DFT results

NiMn3P2 (Pmc21) | r²SCAN | DOS at the Fermi level 0.16 per eV per atom
Al5Sr5Sb (P-6m2) | r²SCAN | DOS at the Fermi level 0.088 per eV per atom
Mo3ScB4 (Amm2) | r²SCAN | DOS at the Fermi level 0.35 per eV per atom
CuPt5Fe4 (P4/mmm) | r²SCAN | DOS at the Fermi level 0.59 per eV per atom
CoTa4As (I422) | r²SCAN | DOS at the Fermi level 0.31 per eV per atom
Y4SiTe3 (P2/c) | r2SCAN+rVV10 | DOS at the Fermi level 0.36 per eV per atom
Y6Zn5Sn (Cmmm) | r²SCAN | DOS at the Fermi level 0.80 per eV per atom
Ga3CuCo2 (P4/mmm) | r²SCAN | DOS at the Fermi level 0.30 per eV per atom
Cu6PdNi2 (P-6m2) | r²SCAN | DOS at the Fermi level 0.47 per eV per atom
Zn4Rh2Ca (P42/mnm) | r²SCAN | DOS at the Fermi level 0.38 per eV per atom
Nb5H4 (I4/m) | r²SCAN | DOS at the Fermi level 0.20 per eV per atom
SnAu14Pt (Amm2) | r²SCAN | DOS at the Fermi level 0.35 per eV per atom
NiW2B2 (P4/mbm) | r²SCAN | DOS at the Fermi level 0.35 per eV per atom
Rh5GeB2 (Immm) | r²SCAN | DOS at the Fermi level 0.50 per eV per atom
AlPt6La2 (P-3m1) | r²SCAN | DOS at the Fermi level 0.27 per eV per atom
SrSc3B4O12 (R32) | r²SCAN | DOS at the Fermi level 0.33 per eV per atom
AlNi3Hf2 (P63/mmc) | r²SCAN | DOS at the Fermi level 0.78 per eV per atom
Hf3GeC (Cmcm) | r²SCAN | DOS at the Fermi level 0.45 per eV per atom
Nb3FeS6 (P6322) | r²SCAN | DOS at the Fermi level 0.48 per eV per atom
AgBaGe (Pmma) | r²SCAN | DOS at the Fermi level 0.30 per eV per atom
AlAg2Te3 (Cc) | r2SCAN+rVV10 | DOS at the Fermi level 0.54 per eV per atom
Pd2EuLa (Amm2) | r²SCAN | DOS at the Fermi level 0.75 per eV per atom
InPtTa6 (Pm-3) | r²SCAN | DOS at the Fermi level 1.32 per eV per atom
Y8Bi3Sb3 (C2) | r2SCAN+rVV10 | DOS at the Fermi level 0.47 per eV per atom